compound  symmetry  functional  result
ZnLi3  #139  LDA  theoretical band gap 0.00 eV
YCu2Al  R-3m  MS-B86bl  density of states within about 0.2 eV of the Fermi level 0.412 states/eV per atom; mean Fermi velocity 6.292 10⁵ m/s
Ga4PAs2Bi  #38  r2SCAN  energy of formation -0.28 eV/atom
Mg2Cu3Sb  #164  PBEsol  lowest optical phonon at the zone centre (negative if imaginary) 51.10 cm⁻¹
W2SiGe  #47  BEEF-vdW  volume 15.3 Å³/atom
KNa2AsO4  #121  PBEsol+D3(BJ)  theoretical band gap 3.60 eV
K3TeH  #221  WC  theoretical smallest direct gap 3.241 eV
CdSbP  C2  MACE-MPA-0 (machine-learned potential)  energy of formation 0.02 eV/atom